Computed values

monoclinic V$_{2}$Cu$_{2}$Se$_{3}$S$_{3}$ (space group Pm, No. 6) by PBEsol -> formation enthalpy -0.5 eV per atom
Fe2PtAu3Ir2 (space group Pmmm) by v2-sregTM -> DOS within ~0.2 eV of E$_{F}$ 0.847 states/eV per atom, spin polarization around the Fermi energy -48.61 %, largest atomic spin magnetic moment 3.220 Bohr magnetons
tetragonal ordered Ga$_{0.8}$Al$_{0.2}$As (space group I$\bar{4}$, No. 82) by r2SCAN (remark: without LO-TO splitting) -> top zone-centre optical mode 352 cm-1
hexagonal SnGaTi$_{4}$ (space group P$\bar{6}$m2, No. 187) by MS-PBEl -> DOS within ~0.2 eV of E$_{F}$ 0.943 states/eV per atom
monoclinic GaB$_{4}$AsSb$_{4}$ (space group Cm, No. 8), -3.6% (001) biaxial strain, out-of-plane dimension fixed by r2SCAN -> average nearest-neighbor distance ⟨d$_{NN}$⟩ 2.194 Å, distance from arsenic to the closest atom in its first coordination shell 2.054 Å, maximum distance from As to its first-shell neighbors 2.139 Å
cubic CdMoSr$_{2}$O$_{6}$ (space group Fm$\bar{3}$m, No. 225) by r2SCAN -> formation enthalpy -2.4 eV per atom
tetragonal Al$_{5}$Co$_{4}$Mn (space group P4/mmm, No. 123) by LDA -> net magnetic moment μ 0.2 μ_B/atom
rhombohedral LuNaTe$_{2}$ (space group R$\bar{3}$m, No. 166) by r2SCAN -> electron band mass 0.44 m_0
triclinic Al$_{2}$K$_{2}$IBr$_{5}$ (space group P1, No. 1), with the lattice vectors of K$_{2}$In$_{2}$IBr$_{5}$ by M05-2X -> theoretical E$_{g}$^dir 4.775 eV
hexagonal ZnSe (space group P6$_{3}$mc, No. 186) by GW (G0W0@PBE) -> theoretical E$_{g}$ 2.2 eV; vs observed: ZnSe (F-43m): band gap = 2.67 eV (300 K, direct)
L21 GaIr$_{2}$Mn by PBEsol+DMFT -> largest persistent d-electron local moment in the paramagnet 3.667 Bohr magnetons, highest instantaneous on-site magnetic moment of the d electrons 3.817 Bohr magnetons
rhombohedral ZnHgMg$_{3}$S$_{5}$ (space group R3m, No. 160) by HSE06 -> theoretical E$_{g}$ 2.3 eV
tetragonal CdNi$_{5}$As (space group P4/mmm, No. 123) by r2SCAN -> D$_{calc}$ 8.909 g cm⁻³, average nearest-neighbor distance ⟨d$_{NN}$⟩ 2.402 Å, lattice constant a 3.709 Å, lattice parameter c 6.515 Å, mean distance between the cadmium site and the 12 closest atoms 2.632 Å
monoclinic Tl$_{4}$Hg$_{2}$SeO (space group P2/m, No. 10) by HSE06 -> theoretical E$_{g}$ 0.0 eV
tetragonal Al$_{5}$Co$_{4}$Ta (space group P4/mmm, No. 123), (001) biaxial strain, ε = +1% by PBEsol -> mean atomic volume 12 Å^3/atom
hexagonal SnGaPu (space group P6/mmm, No. 191) by v2-sregTM -> spectral reflectance at 589 nm 60.62 %, real part of the complex refractive index at 589 nm 3.614, extinction coefficient k at 589 nm 3.927, real part of the complex refractive index at 193 nm 0.916, extinction coefficient k at 193 nm 2.365
rhombohedral SnCuNa$_{2}$Cl$_{6}$ (space group R3, No. 146) by PBEsol -> D$_{calc}$ 3.127 g cm⁻³, average nearest-neighbor distance ⟨d$_{NN}$⟩ 2.536 Å, lattice constant a 6.746 Å, lattice parameter c 17.82 Å, mean distance between the copper site and the 6 closest atoms 2.450 Å
tetragonal InTa$_{8}$ (space group I4/mmm, No. 139) by WC -> DOS within ~0.2 eV of E$_{F}$ 1.042 states/eV per atom
tetragonal PdMoTiHf (space group P4mm, No. 99) by GAM -> minimum optical phonon frequency ω$_{min}$ at the Γ point (imaginary modes negative) 121.7 cm-1
triclinic AgNaI$_{6}$ (space group P$\bar{1}$, No. 2), (001) biaxial strain, ε = +1.5% by HSE06 -> theoretical E$_{g}$^dir 0.892 eV, strain-induced change in total energy 0.716 meV per atom, average in-plane stress (tensile positive) 0.162 GPa
rhombohedral Ru$_{4}$Ti$_{3}$Mg (space group R$\bar{3}$m, No. 166), (0001) biaxial strain, ε = +2% by r2SCAN -> lattice constant a 4.436 Å, lattice parameter c 20.71 Å, D$_{calc}$ 8.075 g cm⁻³, average nearest-neighbor distance ⟨d$_{NN}$⟩ 2.570 Å, distance from ruthenium to the closest atom in its first coordination shell 2.509 Å, maximum distance from Ru to its first-shell neighbors 3.074 Å
In2TeSe (space group Fmmm), -0.75% biaxial strain in the (010) plane by PBEsol -> mean atomic volume 28 Å^3/atom
monoclinic PbK$_{2}$Cl$_{4}$ (space group C2/m, No. 12), (001) biaxial strain, ε = +0.8% by TM -> theoretical E$_{g}$^dir 3.501 eV
orthorhombic Nb$_{2}$TaSi$_{6}$ (space group I2$_{1}$2$_{1}$2$_{1}$, No. 24), I212121-type order, 67% pairs of dissimilar atoms by PBEsol+DMFT -> largest persistent d-electron local moment in the paramagnet 0.094 Bohr magnetons, highest instantaneous on-site magnetic moment of the d electrons 1.710 Bohr magnetons, QP mass enhancement 1.045
cubic AlFe$_{7}$ (space group Fm$\bar{3}$m, No. 225) by v2-sregTM -> DOS within ~0.2 eV of E$_{F}$ 0.893 states/eV per atom, spin polarization around the Fermi energy -45.43 %, largest atomic spin magnetic moment 2.412 Bohr magnetons
tetragonal TiBa$_{2}$GeO$_{6}$ (space group P4/mmm, No. 123) by vdW-DF-C09 -> mean atomic volume 12 Å^3/atom
Ru4PtGa5 (space group P4/mmm) by PBEsol -> bulk elastic modulus 221 GPa
tetragonal PdSr$_{5}$ (space group P4/mmm, No. 123) by r2SCAN -> mean atomic volume 44 Å^3/atom
Cd5Zn2Se7 (space group R3m) by PBEsol -> direction-averaged hole mass m$_{h}$ (harmonic mean) 0.169 m_0
monoclinic Ni$_{4}$AlCo$_{3}$ (space group P2/m, No. 10), with the lattice vectors of Co$_{3}$CuNi$_{4}$ by HSE06 -> net magnetic moment μ 1.0 μ_B/atom
hexagonal La2O3 (space group P-3m1) by GW (G0W0@PBE) -> theoretical E$_{g}$^dir 5.503 eV; vs observed: La2O3 (C-form, Ia-3): optical gap = 5.6 eV (film, onset of strong absorption, UV absorption edge)
monoclinic HgCa$_{2}$C$_{3}$N$_{6}$ (space group C2/m, No. 12) by HSE06 -> theoretical E$_{g}$ 2.7 eV